Calculated properties

We ran r²SCAN on Ni in an interstitial position in N$_{4}$Zr$_{3}$ in Pnma, orthorhombic (remark: may include the filling of a band) and found that its binding energy E$_{b}$ of one inserted Ni atom is -1.92 eV. When Ni in an interstitial position in Al$_{2}$Pd$_{5}$Si in Pbam, orthorhombic is calculated with r²SCAN (remark: for that concentration alone, with the framework broken), the binding energy E$_{b}$ of one inserted Ni atom is -1.69 eV.